Calculated properties

## Ti2GeO6 (C2)
DFT (PBE) results
remark: doubtful
effective mass of electrons: 1.69 mₑ

## sodium metaantimonite (C2/c)
r2SCAN meta-GGA results
effective mass of electrons: 0.45 mₑ

## GaBP2 (R3m)
PBE+SOC results
effective mass of electrons: 0.32 mₑ

## Bi2Sb2Se3Te3 (Cm)
PBE+D3(BJ) results
remark: doubtful: the gap is so narrow that the bands may be inverted
effective mass of electrons: 0.15 mₑ

## GeO (P4/nmm)
GLLB-SC results
effective mass of electrons: 0.32 mₑ

## rhombohedral molybdenum(IV) sulfide, sheet, 2-layer-thick film
r2SCAN+rVV10 results
remark: doubtful
effective mass of electrons: 0.47 mₑ

## MoWS2Se2 (Cm), sheet, 5-layer-thick film
DFT-LDA results
remark: doubtful
effective mass of electrons: 0.50 mₑ

## Au4SrBaO8 (I-4)
DFT (PBE) results
effective mass of electrons: 2.48 mₑ

## SnCdSiGeO7 (P1)
PBE+D3 results
effective mass of electrons: 0.30 mₑ

## GaBAl2N4 (Pm)
DFT (PBEsol) results
effective mass of electrons: 0.34 mₑ

## NbTaLiNaS6 (R3)
DFT (PBE) results
effective mass of electrons: 0.61 mₑ

## Cd2ZnCaO4 (P-42m)
DFT (PBE) results
effective mass of electrons: 0.22 mₑ

## MoO3-II (P21/m)
SCAN results
remark: doubtful
effective mass of electrons: 0.98 mₑ

## Cd4S2SeTe (Pm)
r2SCAN meta-GGA results
effective mass of electrons: 0.12 mₑ

## CaSrC2O6 (R-3)
DFT (PBEsol) results
effective mass of electrons: 1.62 mₑ

## Ge2SnSiO8 (P1)
DFT-LDA results
effective mass of electrons: 0.82 mₑ

## Cs2Te3 (Cmc21)
DFT (PBE) results
effective mass of electrons: 0.49 mₑ

## Zr2TiHfO8 (P-1)
DFT (PBEsol) results
remark: doubtful
effective mass of electrons: 1.02 mₑ

## Ge3Sn2SiN8 (C2)
DFT (PBE) results
effective mass of electrons: 0.18 mₑ

## BiSi2NbO8 (I-4m2)
DFT (PBE) results
effective mass of electrons: 1.41 mₑ

## GeSb2S2Te2 (R3m)
rVV10 results
effective mass of electrons: 0.18 mₑ